| Crystal | Symmetry | Theory | Total magnetic moment per atom [μ_B/atom] |
|---|---|---|---|
| NaHgNiF6 | P-31c | PBE+U | 0.00 |